DD-PBE0 on HSE06 geometries gives the Cl–N complex (Cl_O–N_O) in monoclinic O2Zr in P21/c (charge -1, spin 1/2, on the O site with 4 Zr at a mean 2.21 Å and the O site with 3 Zr at a mean 2.09 Å, about C1 symmetry, nucleus: Zr with 6 O at 2.10 to 2.28 Å and 1 Cl at 2.42 Å, with the most spin) (remark: hardly checked against measurements for such a metal; much of the isotropic part may be the PAW potential's error; the isotropic part is numerically unsure by about 3 MHz; the orbital term is left out, and may be large; the isotropic part lacks core polarization) an isotropic component of the ⁹¹Zr hyperfine tensor of 64.1 MHz.

PBEsol on HSE06 geometries gives the Nb–Zr complex (Nb_Hf–Zr_Hf) in monoclinic HfO2 in P21/c (charge -1, spin 1, about C1 symmetry, nucleus: Zr with 7 O at 1.99 to 2.28 Å, part of the defect, 3.92 Å from the atom with the most spin) (remark: hardly checked against measurements for such a metal; the isotropic part is numerically unsure by about 3 MHz; the isotropic part lacks core polarization) an isotropic component of the ⁹¹Zr hyperfine tensor of 2.91 MHz.

DD-PBE0 on HSE06 geometries gives the Mg–Y complex (Mg_Hf–Y_Hf) in HfO4Zr in Pc (polar orthorhombic phase, Hf and Zr in alternate (001) planes, charge 0, spin 1/2, about C1 symmetry, nucleus: Zr with 7 O at 2.06 to 2.27 Å, 2.1 Å from the atom with the most spin) (remark: a lower, rearranged state exists; the isotropic part is numerically unsure by about 3 MHz; the isotropic part lacks core polarization) an isotropic component of the ⁹¹Zr hyperfine tensor of 8.55 MHz.

r²SCAN on HSE06 geometries predicts that a vacancy on the Zr sublattice in zircon (O4SiZr) (charge -1, spin 1/2, about C1 symmetry, nucleus: Zr with 8 O at 1.98 to 2.38 Å, 2.38 Å from the atom with the most spin) (remark: this charge is never the stable one; the state is in doubt; the isotropic part is numerically unsure by about 3 MHz; the isotropic part lacks core polarization; in a test radical the isotropic part was over 25% off the all-electron value) has an isotropic component of the ⁹¹Zr hyperfine tensor of 7.07 MHz.

PBEsol on HSE06 geometries gives the Y–Zr complex (Y_Al–Zr_Al) in alpha-Al2O3 (charge -1, spin 1, about C1 symmetry, nucleus: Zr with 6 O at 2.09 to 2.22 Å, part of the defect and with the most spin) (remark: hardly checked against measurements for such a metal; much of the isotropic part may be the PAW potential's error; the isotropic part is numerically unsure by about 3 MHz; the orbital term is left out, and may be large; the isotropic part lacks core polarization) an isotropic component of the ⁹¹Zr hyperfine tensor of 48.3 MHz.